Crystal	Space group	Method	E_f [eV per atom]
Ti4AlSiN2	Pmmn	r²SCAN	-1.30